Simulation summary

a free-standing (100) film of 6 cation layers cut from monoclinic (P21/c) Hf0.5Zr0.5O2, Hf and Zr in alternate planes, with 1 HF taken up on each face per 27 Å² cell
functional: r2SCAN+rVV10
remark: not checked against measurements
surface stress σ_s parallel to the 5.21 Å side of the cell (+ tensile, − compressive): 0.58 N/m
surface stress in the in-plane direction orthogonal to the 5.21 Å edge of the surface cell (positive values tensile): -0.42 N/m
absolute shear surface stress along the 5.21 Å lattice vector: 0.00 N/m